First-principles data

K3Sm3HfS8 [#166] by r2SCAN+rVV10 => in-plane (ab) hole effective mass 0.62 mₑ, hole effective mass along c 7.7 mₑ
PaPu2F11 [#72] by r2SCAN+U => magnetic polarization J 0.46 T
CdBeTe2 [#115] by r2SCAN+rVV10 => tellurium electric field gradient (Vzz) -8.35 ×10²¹ V/m², EFG asymmetry parameter η at the Te site 0.04
TlAgPdF6 [#102] by DFT-r2SCAN => theoretical E_gap 1.1 eV
Ti5CrFe4 [#123] by r2SCAN+SOC => spin magnetisation 0.13 T
LaCuGa3 [#107] by DFT-r2SCAN => abs(CQ) for Cu 2.85 MHz, maximum copper nuclear quadrupole resonance (NQR) frequency 1.43 MHz
MgPt9Al2 [#123] by DFT-r2SCAN => real part of the relative permittivity at 633 nm 7.9, imaginary part of the dielectric function at 633 nm 30
Sr2PtIn [#38] by DFT-r2SCAN => average Sr Bader charge 1.31 e, average Pt Bader charge -1.80 e, average In Bader charge -0.83 e
La8RuCu2 [#12] by DFT-r2SCAN => number of electrons in occupied 3d states per Cu atom 9.6, occupied Cu 3d band centre relative to EF -3.08 eV
Cu2InF6 [#58] by r2SCAN+U => depth of the opposite-spin VBM below the overall VBM 1.98 eV, CBM offset between the two spin channels 0.77 eV
AgInZrSe3 [#11] by r2SCAN+rVV10 => modulus of rigidity 18.0 GPa, modulus of elasticity in tension 46.7 GPa, transverse contraction ratio 0.30, D_calc 6.13 g/cc, bulk modulus B 37.1 GPa, universal anisotropy factor AU 1.9
Na3Tl(TeO3)2 [#147] by r2SCAN shifted to the HSE06 gap => static refractive index n(0) 1.92, high-frequency dielectric constant ε∞ 3.67, refractive index at 589 nm 1.98, Δn (long-wavelength limit) 0.117, birefringence (λ = 589 nm) 0.138, constringence 18
Zr2Ni3Ge [P63/mmc] by DFT-r2SCAN => imaginary part of the interband dielectric function at 3 eV 16, imaginary part of the interband dielectric function at 5 eV 9.1
PtZn8Ga2 [#12] by DFT-r2SCAN => Pt 5d PDOS at EF (states/eV/Pt atom) 0.15, Zn 3d PDOS at EF (states/eV/Zn atom) 0.007, Ga 4s PDOS at EF (states/eV/Ga atom) 0.060, Ga 4p PDOS at EF (states/eV/Ga atom) 0.35
GdPdP [#194] by DFT-r2SCAN => ρλ along the worst axis 42.8 ×10⁻¹⁶ Ω m², degree of spin polarization of the current 44 %
YNiSn2 [#62] by DFT-r2SCAN => number of electrons in occupied 5p states per Sn atom 2.8, occupied Sn 5p band centre relative to EF -2.90 eV